Computed values

TASK gives an N vacancy near the interface, SiO2 on Si3N4 (0.7 Å deep in a-Si3N4, measured from interface 1) (remark: one site in one model; a metastable level in HSE06; the same calculation in HSE06 missed its lab check) a thermodynamic transition level ε(0/-1) relative to the valence band maximum of amorphous Si3N4 of 2.53 eV. HSE06 hybrid DFT gives V_Ga near the Si3N4/Al0.25Ga0.75N interface on the polar faces of Al0.25Ga0.75N (3.9 Å into Al0.25Ga0.75N from interface 2, N-polarity (000-1) face of Al0.25Ga0.75N touching Si3N4, 4 bonds to N) (remark: one site in one model; the defect moves or rebonds away from this site; this method missed its lab check) a thermodynamic transition level ε(+3/+1) relative to the valence band maximum of amorphous Si3N4 of 0.59 eV and a (+3/+1) charge transition level below the CBM of amorphous Si3N4 of 3.86 eV.